DFT results

crystal; symmetry; case; functional; remark; result; experiment
WMoSe2Te2; P3m1; neutral W vacancy, 24-atom cell, from the pure elements; DFT-LDA; doubtful: it includes the strain energy of another functional's geometry; defect formation energy 2.9 eV; -
K2ReI6; Fm-3m; -; r2SCAN meta-GGA; -; magnetization M 0.3 μB/atom; -
orthorhombic TaTi3Si4; Pmmm, no. 47; -; PET-OMat-S (machine-learned potential); -; "polycrystalline shear modulus in the Voigt-Reuss-Hill approximation 52.59 GPa; Young's modulus E in the Hill approximation 140.3 GPa; νH 0.334"; -
trigonal SiGe3O8; P3, no. 143; -; GGA-PBEsol; doubtful: the cell and its end members may not have kept one structure; mixing energy relative to SiO2 and GeO2 in the P6322 structure 7.761 meV per atom; -
monoclinic In3Al2N5; Cm, no. 8; -; GGA-PBEsol; -; me* 0.11 mₑ; -
(100)-oriented tetragonal Sr2ZrTiO6 surface; I4/m, no. 87; 8.5 Å thick; GGA-PBEsol; -; electron affinity 2.9 eV; -
tetragonal YSi2TaO8; I-4m2, no. 119; neutral H in an interstitial position, calculated in a cell of 36 atoms; GGA-PBE; -; "total spin moment ms of the cell 1 Bohr magnetons; highest spin moment of any atom 0.333 Bohr magnetons"; -
tetragonal Ge5C; I-4m2, no. 119; Ga-for-C substitution, 1 in every 5 substituted; GFN1-xTB (tight binding); -; density of electronic states g(E) within roughly 0.4 eV on either side of the Fermi level 0.155 states/eV per atom; -
orthorhombic HfMoSi; Pnma, no. 62; Al-for-Si substitution, doped with 12.5% aluminum; GGA-PBEsol; -; "a-axis lattice constant 6.920 angstrom; b lattice parameter 3.458 angstrom; length of lattice vector c 8.173 angstrom; average distance from the impurity site to the 9 nearest atoms 2.705 angstrom; volume change per atom 0.817 %"; -
TiSi; -; slab cut parallel to the (010) plane, thickness ≈ 9 Å; GGA-PBE; -; density of electronic states g(E) within roughly 0.2 eV on either side of the Fermi level 0.599 states/eV per atom; -
orthorhombic HfVO4; Cmmm, no. 65; -; AM05; doubtful; "density of electronic states g(E) within roughly 0.4 eV on either side of the Fermi level 0.456 states/eV per atom; spin polarisation near the Fermi level 97.96 %"; -
tetragonal Ti3SiO8; P-4m2, no. 115; As-for-O substitution (next to 2 Ti), 1 in every 16 substituted; WC; -; "total spin moment ms of the cell 1 Bohr magnetons; highest spin moment of any atom 0.286 Bohr magnetons"; -
wurtzite ZnO; P63mc; F substituting for O, 1 in 18; GGA-PBE; -; "a-axis lattice constant 3.296 angstrom; length of lattice vector c 5.334 angstrom; average distance from the impurity site to the 4 nearest atoms 2.214 angstrom; volume change per atom 1.777 %"; -
InTe; -; (001) film, about 9 Å thick, with Zn for the outermost In; AM05; -; density of electronic states g(E) within roughly 0.2 eV on either side of the Fermi level 0.331 states/eV per atom; -
(110)-oriented γ-CuBr surface; F-43m, no. 216; 8.1 Å thick; DFT-LDA; doubtful: this method may have relaxed the cell to another structure than the given one; electron affinity 4.1 eV; -
(001)-oriented rock-salt TlI surface; -; 7.1 Å thick; HSE06 hybrid DFT; -; ionization potential (IP) 5.9 eV; TlI (Cmcm): ionisation energy = 5.6 eV (photoelectric emission)